DFT results

With DFT-LDA, we obtain for GaAlN2 (P-3m1) a computed band gap Eg of 2.37 eV.
Calculations on the barium tin telluride BaSn2Te3 (#164) (+2.4% strain along [0001], no Poisson relaxation) with hybrid DFT (HSE06) yield a computed band gap Eg of 1.04 eV.
With hybrid DFT (HSE06), we obtain for Cu2CdHfSe4 (Aem2) a computed band gap Eg of 0.95 eV.
Calculations on intermetallic Pd2Sn3 (#164) with hybrid DFT (HSE06) yield a computed band gap Eg of 0.00 eV.
Calculations on sphalerite (ZnS) with hybrid DFT (HSE06) yield a computed band gap Eg of 3.28 eV. In the lab, it shows a band gap of 3.6 eV (β, 0 K).
With DFT-LDA, we obtain for C12H14N4O6Zn (P-1) (at 0.5 GPa) a computed band gap Eg of 2.21 eV.
Calculations on Y2Mo2O7 pyrochlore (+2% equibiaxial strain in (001)) with TASK yield a computed band gap Eg of 0.00 eV.
With GW (G0W0@r²SCAN), we obtain for chloranil (C6Cl4O2) (-0.75% equibiaxial strain in (001)) a computed band gap Eg of 4.15 eV.
With rev-vdW-DF2, we obtain for β-PbO (uniaxially strained by +1% along [010]) a computed band gap Eg of 2.00 eV. Experiment gives unstrained PbO (β-PbO massicot, orthorhombic, Pbcm) a band gap of 2.7 eV.
Calculations on ZrSn2SSe5 (#156) with evGW0@r²SCAN yield a computed band gap Eg of 1.40 eV.
Calculations on La2MnIr3P4 (P-4m2) with hybrid DFT (HSE06) yield a computed band gap Eg of 0.00 eV.
Calculations on Co2Ru4Ni6Cu3 (C2/m) (-2.25% uniaxial strain along [010], other dimensions held) with hybrid DFT (HSE06) yield a computed band gap Eg of 0.00 eV.
Calculations on Sb6AlN3As4 (#160) with hybrid DFT (HSE06) yield a computed band gap Eg of 0.00 eV.
With HSE06+D3(BJ), we obtain for the titanium oxide TiO3 (#63) a computed band gap Eg of 3.99 eV.
With hybrid DFT (HSE06), we obtain for Ag4WO5 (I4/m) (+2% biaxial strain in the (001) plane, other dimensions held) a computed band gap Eg of 1.06 eV.
Calculations on AlPSSe3 (#1) with HISS+SOC yield a computed band gap Eg of 2.99 eV.